r²SCAN gives NiAl2Si2 (Immm) a reflectance at 450 nm of 56 %, a reflectance at 550 nm of 53 %, a reflectance at 633 nm of 52 % and a reflectance at 650 nm of 52 %.
r²SCAN predicts that LiSmEuS3 (C2/m) (remark: 4f levels left out) has a calculated bandgap of 0.00 eV.
r2SCAN+U gives Li2CdFeCl6 (P1) a m_e* of 5.10 m_0.
HSE gives Ca4SeS3 (P4/mmm) a calculated bandgap of 3.24 eV.
r2SCAN+rVV10 gives Na3TcCl7 (Cm) a critical temperature for antiferromagnetic order of 9.1 K, a T_MF of 13 K, a Weiss constant θ of -13 K, a magnon bandwidth W of 2.2 meV, a maximum magnon velocity of 1.4 km s⁻¹ and a velocity of the slowest spin waves of 1.1 km s⁻¹.
r2SCAN shifted to the HSE06 gap predicts that Na5AuO4 (C2/m) has an absorption threshold for vertical transitions at α = 1 μm⁻¹ of 3.82 eV, a calculated excess of the optical onset over the energy gap of 0.47 eV, an absorption threshold for vertical transitions at α = 10 μm⁻¹ of 4.26 eV, a direct-transition absorption coefficient α(589 nm) of 0.00 per μm and a theoretical maximum power conversion efficiency of a 0.5 μm thick solar cell from direct absorption of 0.3 %.
r²SCAN gives TiCoNiPt (Pmmm) an average Bader volume per Ti atom of 8.8 Å3, an average Bader volume per Co atom of 11.8 Å3, an average Bader volume per Ni atom of 11.8 Å3 and an average Bader volume per Pt atom of 18.5 Å3.
r²SCAN gives NiRh4Ga5 (P4/mmm) a Ni–Ga nearest-neighbor distance of 2.51 Å and a Rh–Ga nearest-neighbor distance of 2.59 Å.
r²SCAN gives ordered Hf0.5Ti0.5N (P6_3/mmc) a ΔE_f of -1.88 eV atom⁻¹.
HSE predicts that InNb4S8 (P6_3/mmc) has a calculated SOC-corrected band gap of 0.00 eV.
r²SCAN predicts that Li5MnN4 (Pmmn) has a volume per atom of 9.8 Å3/atom.
r2SCAN+U gives RbAgPuCl5 (C2/c) an absolute difference between majority- and minority-spin VBM energies of 0.66 eV and a spin splitting between the conduction band edges of 1.56 eV.
r2SCAN+U predicts that InCr2F6 (C2) has a dE_g/dP of -33.2 meV/GPa, a calculated band gap volume deformation potential of 0.99 eV, a calculated hydrostatic deformation potential of the lowest direct gap (dE/d ln V) of 0.99 eV, a volume dependence of the magnetic moment, ∂ln m/∂ln V of 0.01 and a bulk modulus −V(∂P/∂V) of 29.6 GPa.
r2SCAN+rVV10 predicts that Ba2OSe (P4/nmm) has a mean Bader effective charge Q_B of Ba of 1.46 e, a mean Bader effective charge Q_B of O of -1.45 e and a mean Bader effective charge Q_B of Se of -1.46 e.
r²SCAN predicts that KFePt3O8 (Cm) has an electron density-of-states effective mass of 14 m_0, an electron effective density of states (Nc) at 300 K of 1.3e+21 per cm³, a spacing of the two lowest conduction bands in the spin channel of the CBM of 0.01 eV, a hole mass of 5.9 m_0, a density of states effective mass of holes of 9.4 m_0 and a 300 K effective density of valence-band states N_V of 7.2e+20 per cm³.
r²SCAN predicts that NbPd8 (I4/mmm) has a Nb 4d projected DOS at the Fermi level (states/eV per Nb atom) of 0.43 and a Pd 4d projected DOS at the Fermi level (states/eV per Pd atom) of 0.57.